Simulation summary

[PBE] cubic scandium(III) nitride: ΔH_f = -2.00 eV atom⁻¹ [experiment: formation enthalpy = -284.5 kJ/mol, or -1.474 eV/atom (single crystal, 298 K)]
[r2SCAN] ordered In0.2Ga0.8Sb (R3m) (remark: doubtful: it includes the strain energy of another functional's geometry): ΔH_f = -0.21 eV atom⁻¹
[PBEsol] Ge2HfSi3N8 (Pm) (remark: doubtful): ΔH_f = -0.77 eV atom⁻¹
[PBE+D3] silicon(IV) oxide (Pna21) (remark: doubtful: it includes the strain energy of another functional's geometry): ΔH_f = -2.74 eV atom⁻¹ [experiment: SiO2 (α-quartz, P3121): formation enthalpy = -217.5 kcal/mol (rotating-bomb calorimetry)]
[PBEsol] Cu3AgI4 (P-43m): ΔH_f = -0.29 eV atom⁻¹
[MACE-MPA-0+D3(BJ) (machine-learned potential)] ordered InSb0.75P0.25 (P-43m): ΔH_f = -0.06 eV atom⁻¹
[PBE] RhPt (P4/mmm): ΔH_f = -0.02 eV atom⁻¹
[PBEsol] InGaSbBi (R3m): ΔH_f = 0.01 eV atom⁻¹
[SCAN] Sn2AuAg4In5 (Cm) (remark: doubtful: it includes the strain energy of another functional's geometry): ΔH_f = 0.00 eV atom⁻¹
[optB88-vdW] ThHfPd6 intermetallic (P63/mmc) (remark: doubtful: it includes the strain energy of another functional's geometry): ΔH_f = -0.88 eV atom⁻¹
[vdW-DF-cx] GeBiSbTe4 (R3m) (remark: doubtful: it includes the strain energy of another functional's geometry): ΔH_f = -0.16 eV atom⁻¹
[PBE+D3] rock-salt NaCl (remark: doubtful: it includes the strain energy of another functional's geometry): ΔH_f = -1.97 eV atom⁻¹ [experiment: formation enthalpy = -411.3 kJ/mol (cubic, 298 K)]
[PBE] SnGeSi2O8 (P1) (remark: doubtful: it includes the strain energy of another functional's geometry): ΔH_f = -2.05 eV atom⁻¹
[PBE+D3(BJ)] BiSbSeTe2 (R3m), 2D form, 1-layer-thick film: ΔH_f = -0.16 eV atom⁻¹
[LDA] InSbSeTe2 (R3m): ΔH_f = -0.24 eV atom⁻¹
[PBEsol] Pb2AlGa3O8 (P1): ΔH_f = -1.93 eV atom⁻¹
[PBEsol] SiGe2N4 (Imma): ΔH_f = -0.46 eV atom⁻¹
[PBE] strontium calcium rhenium sulfide Sr2CaReS6 (I4/m): ΔH_f = -1.22 eV atom⁻¹
[PBEsol] Sc2InN3 (P21/m): ΔH_f = -1.32 eV atom⁻¹
[LDA] MgCdZn2SeS3 (Cm): ΔH_f = -0.91 eV atom⁻¹
[PBE] Li2ScAg2 intermetallic (C2/m) (remark: doubtful: it includes the strain energy of another functional's geometry): ΔH_f = -0.15 eV atom⁻¹
[PBE] LaNiBN (P4/nmm): ΔH_f = -0.96 eV atom⁻¹
[LDA] Hg7SeSTe5 (Cm): ΔH_f = -0.15 eV atom⁻¹
[PET-MAD-S 1.6 (machine-learned potential)] ordered GeS0.5Se0.5 (P21/m), 2D form, 1-layer-thick film (remark: doubtful: it includes the strain energy of another functional's geometry): ΔH_f = -0.16 eV atom⁻¹